a-SiO₂ with an OH site density of 4.1 sites/nm², reaction O-H* + Ru(PhEt)(Et-chd) → O-Ru(PhEt)(Et-chd·H)* (Ru(PhEt)(Et-chd) = (1-ethyl-1,4-cyclohexadiene)(ethylbenzene)ruthenium) at a full inhibitor layer of (dimethylamino)trimethylsilane (bound by SiMe3(NMe2) + H* → SiC3H9* + C2H7N; 2.8 per nm²), less one molecule per cell,, 1.45 nm² slab cell, gas phase at 10 Pa
functional: transition-state theory on rev-vdW-DF2//r2SCAN+rVV10
remark: not checked against measurements; an unconfirmed saddle; one patch of a glass that a learned potential made; the slab has a lower form; with estimated vibrations
Arrhenius activation energy at 250 °C, relative to the adsorbed state: 1.09 eV
decadic logarithm of the rate coefficient in s⁻¹ for reaction out of the adsorbed state at 250 °C: 2.4
decadic logarithm of the reverse reaction rate constant, k in s⁻¹, at 250 °C: 11.7
log10 of the forward turnover frequency in s⁻¹ at 250 °C, neglecting the reverse reaction: -6.1